Compound, System, Functional, Remark, Adsorption energy ΔE_ads of the unreacted species (more negative = more strongly bound) [eV], Energy change on forming the product from the separated reactants [eV], Reaction energy from separated reactants to product at the most favorable site found [eV]
amorphous SiO₂ with a surface OH density of 4.1 nm⁻², "etch step (*O)3SiF + PF5(g) → (*O)2SiF2 + *OPF4 (PF5 breaking the Si-O back bond), site: Si, initial bonds: F 1.56 Å, O 1.61 Å, O 1.62 Å, O 1.63 Å, bond broken: 1.61 Å, cell area: 1.45 nm²", r²SCAN+rVV10, "not checked against measurements; one patch of a glass that a learned potential made; one site of one small amorphous model; the surface is metastable, as it has a lower form", -0.71, -0.23, -1.83